Compound, Symmetry, Method, Remark, Formation energy [eV per atom]
GaAl3BSb5, R3m, HSE06, -, -0.04
FePTe, P21/c, MACE-MPA-0 (machine-learned potential), -, -0.29
ordered Mg0.2Zn0.8Te, R-3m, SevenNet-0 (machine-learned potential), -, -0.33
Ag2BeSeSnTe3, P1, SOGGA, -, -0.16
Ga4N3P, Cm, r2SCAN, -, -0.41
CrTi5, P4/mmm, mBEEF, doubtful: it includes the strain energy of another functional's geometry, 0.12
RhRuZr4, P4/mmm, HSE06, doubtful: it includes the strain energy of another functional's geometry, -0.61
CHf3N2, P-3m1, HSE06, doubtful: it includes the strain energy of another functional's geometry, -1.58
Ba2O2SeTeZn2, P3m1, r2SCAN+D4, doubtful: it includes the strain energy of another functional's geometry, -1.93
KTlInTaSe4, I222, PET-OMAD-S+D3(BJ) (machine-learned potential), -, -0.61
AgCa8Zn3, P422, PET-OMat-S (machine-learned potential), -, -0.19
N3Sc2Zr, Immm, PBEsol, -, -2.08
BaIn2Te4, I422, LDA, -, -0.76
Ca4SnPbTe6, C2/m, LDA, doubtful: it includes the strain energy of another functional's geometry, -1.20
CN3Ti4, P-3m1, PET-OMat-S (machine-learned potential), -, -1.42
In2Mn, P4/mmm, PET-OMat-S (machine-learned potential), -, 0.08
AgInMgPd, F-43m, MS-B86bl, -, -0.46
ZrSn2S2Se4, C2/m, HSE06, doubtful: it includes the strain energy of another functional's geometry, -0.74
V6NiPt, Pm-3, RPA@r2SCAN, -, -0.29
Nb2GaSb3, P-4m2, r2SCAN, -, -0.32
HfN3NbZr, P6_3mc, HSE06, doubtful: it includes the strain energy of another functional's geometry, -1.58
ZnSb2Se, R3m, GAM, doubtful: it includes the strain energy of another functional's geometry, -0.15
BiO6SbSr2, C2/m, r2SCAN+D4, -, -2.27
Bi2O8Sr3, R-3m, r2SCAN, -, -1.89